DFT results

[GGA-PBEsol] Fe₆GeSi (space group No. 123), neutral vacancy on the germanium sublattice (VGe), supercell of 32 atoms: average DOS within approximately ±0.4 eV of the Fermi level = 0.834 states/eV per atom, spin polarization near the Fermi level = -38.51 %, net spin magnetisation per cell = 52.47 μ_B, largest local magnetic moment (spin contribution) = 2.324 μ_B